[r2SCAN+rVV10] monoclinic C14H18N2O5Zn (C2/c, monoclinic): electrons per atom (filled shells, C 2p) = 2.8, band centre from the valence band top (filled shells, C 2p) = -5.49 eV, electrons per atom (filled shells, O 2p) = 4.8, band centre from the valence band top (filled shells, O 2p) = -3.88 eV
[r²SCAN] tetragonal Sn3Rh4YSr2 (P-4m2, tetragonal): electrons per atom (filled shells, Sn 5p) = 2.9, band centre from the Fermi level (filled shells, Sn 5p) = -2.93 eV
[r²SCAN] monoclinic TiRhMnSe4 (Cm, monoclinic): electrons per atom (filled shells, Mn 3d) = 5.4, band centre from the Fermi level (filled shells, Mn 3d) = -3.65 eV, electrons per atom (filled shells, Rh 4d) = 8.0, band centre from the Fermi level (filled shells, Rh 4d) = -3.13 eV, electrons per atom (filled shells, Ti 3d) = 2.8, band centre from the Fermi level (filled shells, Ti 3d) = -3.07 eV
[r²SCAN] Sc2Rh3Sn (P-3m1): electrons per atom (filled shells, Sc 3d) = 1.8, band centre from the Fermi level (filled shells, Sc 3d) = -2.85 eV, electrons per atom (filled shells, Rh 4d) = 8.5, band centre from the Fermi level (filled shells, Rh 4d) = -2.97 eV, electrons per atom (filled shells, Sn 5s) = 1.3, band centre from the Fermi level (filled shells, Sn 5s) = -8.82 eV
[r²SCAN] Gd3AcV4O16 (C222): electrons per atom (filled shells, Gd 5d) = 1.1, band centre from the valence band top (filled shells, Gd 5d) = -2.44 eV, electrons per atom (filled shells, Gd 4f) = 7.1, band centre from the valence band top (filled shells, Gd 4f) = -2.06 eV, electrons per atom (filled shells, Ac 6d) = 1.0, band centre from the valence band top (filled shells, Ac 6d) = -2.41 eV
[r2SCAN+rVV10] BiSb5 (Cc): electrons per atom (filled shells, Bi 6s) = 1.9, band centre from the Fermi level (filled shells, Bi 6s) = -11.31 eV, electrons per atom (filled shells, Bi 6p) = 3.0, band centre from the Fermi level (filled shells, Bi 6p) = -3.37 eV, electrons per atom (filled shells, Sb 5s) = 1.8, band centre from the Fermi level (filled shells, Sb 5s) = -9.47 eV
[r²SCAN] tetragonal Zn2Ir4MgGe (P4/mmm, tetragonal): electrons per atom (filled shells, Ge 4p) = 3.0, band centre from the Fermi level (filled shells, Ge 4p) = -5.18 eV
[r²SCAN] glaserite-type V2YK3O8: electrons per atom (filled shells, O 2p) = 4.9, band centre from the valence band top (filled shells, O 2p) = -1.68 eV
[r2SCAN+rVV10] SrSbAs (P21/m): electrons per atom (filled shells, Sb 5s) = 1.8, band centre from the Fermi level (filled shells, Sb 5s) = -9.03 eV, electrons per atom (filled shells, Sb 5p) = 3.7, band centre from the Fermi level (filled shells, Sb 5p) = -2.44 eV, electrons per atom (filled shells, As 4s) = 1.8, band centre from the Fermi level (filled shells, As 4s) = -10.78 eV
[r²SCAN] orthorhombic Zn3La2Ge (Pmm2, orthorhombic): electrons per atom (filled shells, Ge 4s) = 1.5, band centre from the Fermi level (filled shells, Ge 4s) = -8.45 eV, electrons per atom (filled shells, Ge 4p) = 3.4, band centre from the Fermi level (filled shells, Ge 4p) = -2.18 eV
[r²SCAN] ZnInP (R-3m): electrons per atom (filled shells, Zn 3d) = 10, band centre from the Fermi level (filled shells, Zn 3d) = -7.94 eV, electrons per atom (filled shells, In 5s) = 1.4, band centre from the Fermi level (filled shells, In 5s) = -4.64 eV, electrons per atom (filled shells, In 5p) = 1.5, electrons per atom (filled shells, P 3p) = 4.4
[r²SCAN] tetragonal ZnPd2Hf3 (P4mm, tetragonal): electrons per atom (filled shells, Hf 5d) = 3.1, band centre from the Fermi level (filled shells, Hf 5d) = -1.95 eV, electrons per atom (filled shells, Pd 4d) = 9.3, band centre from the Fermi level (filled shells, Pd 4d) = -3.72 eV, electrons per atom (filled shells, Zn 3d) = 9.9, band centre from the Fermi level (filled shells, Zn 3d) = -7.53 eV
[r²SCAN] YZrCu3 (Cmcm): electrons per atom (filled shells, Y 4d) = 2.3, band centre from the Fermi level (filled shells, Y 4d) = -2.41 eV, electrons per atom (filled shells, Zr 4d) = 3.2, band centre from the Fermi level (filled shells, Zr 4d) = -1.79 eV, electrons per atom (filled shells, Cu 3d) = 9.7, band centre from the Fermi level (filled shells, Cu 3d) = -3.38 eV
[r²SCAN] orthorhombic CuLuSrSe3 (Cmcm, orthorhombic): electrons per atom (filled shells, Lu 5d) = 2.0, electrons per atom (filled shells, Lu 4f) = 14, band centre from the valence band top (filled shells, Lu 4f) = -4.99 eV, electrons per atom (filled shells, Cu 3d) = 9.8, band centre from the valence band top (filled shells, Cu 3d) = -1.97 eV, electrons per atom (filled shells, Se 4p) = 5.0
[r²SCAN] MnNi6Rh2 (C2/m): electrons per atom (filled shells, Mn 3d) = 5.6, band centre from the Fermi level (filled shells, Mn 3d) = -2.60 eV, electrons per atom (filled shells, Ni 3d) = 8.8, band centre from the Fermi level (filled shells, Ni 3d) = -2.19 eV, electrons per atom (filled shells, Rh 4d) = 8.4, band centre from the Fermi level (filled shells, Rh 4d) = -2.93 eV
[r²SCAN] Pt9AuSn2 (P4/mmm): electrons per atom (filled shells, Pt 5d) = 9.0, band centre from the Fermi level (filled shells, Pt 5d) = -3.20 eV, electrons per atom (filled shells, Au 5d) = 9.7, band centre from the Fermi level (filled shells, Au 5d) = -4.18 eV, electrons per atom (filled shells, Sn 5s) = 1.4, band centre from the Fermi level (filled shells, Sn 5s) = -8.26 eV
[r²SCAN] PrGeBO5 (P31): electrons per atom (filled shells, B 2p) = 1.0, band centre from the valence band top (filled shells, B 2p) = -5.56 eV, electrons per atom (filled shells, O 2p) = 4.9, band centre from the valence band top (filled shells, O 2p) = -2.60 eV
[r²SCAN] Sr3In3Ga (C2/m): electrons per atom (filled shells, In 5s) = 1.4, band centre from the Fermi level (filled shells, In 5s) = -5.20 eV, electrons per atom (filled shells, In 5p) = 2.6, band centre from the Fermi level (filled shells, In 5p) = -1.57 eV, electrons per atom (filled shells, Ga 4s) = 1.2, band centre from the Fermi level (filled shells, Ga 4s) = -6.22 eV
[r2SCAN+rVV10] Zr3Se4 (P63/m): electrons per atom (filled shells, Zr 4d) = 3.1, band centre from the Fermi level (filled shells, Zr 4d) = -3.00 eV, electrons per atom (filled shells, Se 4p) = 4.5, band centre from the Fermi level (filled shells, Se 4p) = -4.15 eV
[r2SCAN+U] monoclinic Cu2Na2B12O21 (C2/c, monoclinic): electrons per atom (filled shells, Cu 3d) = 9.2, band centre from the valence band top (filled shells, Cu 3d) = -2.88 eV, electrons per atom (filled shells, B 2p) = 1.1, band centre from the valence band top (filled shells, B 2p) = -5.23 eV, electrons per atom (filled shells, O 2p) = 4.9, band centre from the valence band top (filled shells, O 2p) = -3.37 eV
[r²SCAN] tetragonal Pd9MnV2 (P4/mmm, tetragonal): electrons per atom (filled shells, V 3d) = 3.7, band centre from the Fermi level (filled shells, V 3d) = -1.99 eV, electrons per atom (filled shells, Mn 3d) = 5.4, band centre from the Fermi level (filled shells, Mn 3d) = -3.03 eV, electrons per atom (filled shells, Pd 4d) = 9.3, band centre from the Fermi level (filled shells, Pd 4d) = -2.96 eV
[r²SCAN] orthorhombic Cu2YLa (Amm2, orthorhombic): electrons per atom (filled shells, Cu 3d) = 9.7, band centre from the Fermi level (filled shells, Cu 3d) = -3.34 eV
[r2SCAN+rVV10] monoclinic C3H8AgN5O2 (P2_1, monoclinic): electrons per atom (filled shells, N 2p) = 3.9, band centre from the valence band top (filled shells, N 2p) = -5.42 eV, electrons per atom (filled shells, H 1s) = 0.5, band centre from the valence band top (filled shells, H 1s) = -7.47 eV
[r2SCAN+rVV10] monoclinic C12H16CaK2N12O16 (C2/m, monoclinic): electrons per atom (filled shells, K 3p) = 6.0, band centre from the valence band top (filled shells, K 3p) = -10.61 eV, electrons per atom (filled shells, C 2p) = 1.8, band centre from the valence band top (filled shells, C 2p) = -6.30 eV, electrons per atom (filled shells, O 2p) = 4.8, band centre from the valence band top (filled shells, O 2p) = -2.71 eV
[r2SCAN+U] triclinic Ni3Mo2O11Se (P-1, triclinic): electrons per atom (filled shells, Ni 3d) = 8.2, band centre from the valence band top (filled shells, Ni 3d) = -2.78 eV, electrons per atom (filled shells, Mo 4d) = 3.3, band centre from the valence band top (filled shells, Mo 4d) = -4.89 eV, electrons per atom (filled shells, Se 4p) = 2.1, band centre from the valence band top (filled shells, Se 4p) = -4.89 eV
[r²SCAN] tetragonal Fe2USi2 (I4/mmm, tetragonal): electrons per atom (filled shells, Si 3p) = 2.9, band centre from the Fermi level (filled shells, Si 3p) = -3.34 eV
[r2SCAN+U] tetragonal ordered Cs2.75Li0.25MnO4 (I-42m, tetragonal): electrons per atom (filled shells, Cs 5p) = 5.9, band centre from the valence band top (filled shells, Cs 5p) = -8.07 eV, electrons per atom (filled shells, Mn 3d) = 4.8, band centre from the valence band top (filled shells, Mn 3d) = -4.13 eV, electrons per atom (filled shells, O 2p) = 5.0, band centre from the valence band top (filled shells, O 2p) = -2.63 eV
[r2SCAN+rVV10] Sr2MnInTe5 (Cmc21): electrons per atom (filled shells, Mn 3d) = 5.4, band centre from the Fermi level (filled shells, Mn 3d) = -3.29 eV, electrons per atom (filled shells, In 5s) = 1.1, band centre from the Fermi level (filled shells, In 5s) = -6.27 eV, electrons per atom (filled shells, In 5p) = 1.8, electrons per atom (filled shells, Te 5s) = 1.8
[r²SCAN] hexagonal GaRhZr (P-62m, hexagonal): electrons per atom (filled shells, Zr 4d) = 2.9, band centre from the Fermi level (filled shells, Zr 4d) = -2.52 eV, electrons per atom (filled shells, Rh 4d) = 8.3, band centre from the Fermi level (filled shells, Rh 4d) = -2.97 eV, electrons per atom (filled shells, Ga 4s) = 1.1, band centre from the Fermi level (filled shells, Ga 4s) = -6.94 eV
[r²SCAN] orthorhombic ordered W0.375Mo0.625 (Cmmm, orthorhombic): electrons per atom (filled shells, W 5d) = 4.8, band centre from the Fermi level (filled shells, W 5d) = -3.07 eV, electrons per atom (filled shells, Mo 4d) = 5.2, band centre from the Fermi level (filled shells, Mo 4d) = -3.01 eV
[r²SCAN] monoclinic Bi2Ti5 (C2/m, monoclinic): electrons per atom (filled shells, Ti 3d) = 3.0, band centre from the Fermi level (filled shells, Ti 3d) = -1.30 eV, electrons per atom (filled shells, Bi 6s) = 1.6, band centre from the Fermi level (filled shells, Bi 6s) = -11.97 eV, electrons per atom (filled shells, Bi 6p) = 3.7, band centre from the Fermi level (filled shells, Bi 6p) = -3.86 eV
[r²SCAN] monoclinic CaCsAsO4 (P2_1/m, monoclinic): electrons per atom (filled shells, O 2p) = 5.1, band centre from the valence band top (filled shells, O 2p) = -1.60 eV